compound, space group, case, functional, E_ads of OH (HSE06+D4) [eV]
thortveitite-type magnesium pyroarsenate, -, (110) face, the study of adsorption in HSE06+D4 (starting from r2SCAN's structures), 2.18
ZnNi9O10, P-1, (001) face, the study of adsorption in HSE06+D4 (starting from r2SCAN's structures), -0.563
wolframite-type ScTaO4, P2/c, (11-1) surface, the study of adsorption in HSE06+D4 (starting from r2SCAN's structures), 1.73
HgWO4, C2/c, (110) surface, the study of adsorption in HSE06+D4 (starting from r2SCAN's structures), 2.15
Mg2MnNb2O8, C2/c, (100) surface, the study of adsorption in HSE06+D4 (starting from r2SCAN's structures), 0.35
ilmenite-type manganese(II) titanate, -, (0001) face, the study of adsorption in HSE06+D4 (starting from r2SCAN's structures), 0.61
rhombohedral lanthanum orthoferrite, -, (10-14) face, the study of adsorption in HSE06+D4 (starting from r2SCAN's structures), 0.62
ilmenite magnesium metatitanate, -, (01-12) face, the study of adsorption in HSE06+D4 (starting from r2SCAN's structures), 1.42